| compound | symmetry | method | remark | formation energy [eV/atom] |
|---|---|---|---|---|
| TlMnGeO4 | Pnma | PBE+U | - | -1.71 |
| In3N2As | I-4m2 | PET-OMAD-S (machine-learned potential) | - | 0.07 |
| Fe2Co2Ni3 | I4mm | PET-OMat-S (machine-learned potential) | - | -0.01 |
| MoAg | P21/m | PET-OMat-S (machine-learned potential) | - | 0.40 |
| ZrHf3Si8 | Cm | PBEsol | - | -0.69 |
| CdZn5Se6 | P3m1 | PET-OMAD-S (machine-learned potential) | - | -0.64 |
| Ni2PdSn | Fm-3m | PBEsol | - | -0.26 |
| Co3Au3Sn2 | R-3m | r2SCAN+rVV10 | doubtful: it includes the strain energy of another functional's geometry | 0.17 |